DFT results

SiHMe3 adsorbed on Ge(100)-(2×1), with one OH and one H on each dimer, and every OH on the same side of the row, non-dissociative adsorption, θ = 0.78 nm⁻² | r2SCAN+rVV10 (remark: at best metastable, as a reacted form is lower in r2SCAN+rVV10) | minimum nonbonded H(ads)···H(surf) distance 1.82 Å | largest Δr(Si–H) upon adsorption 0.013 Å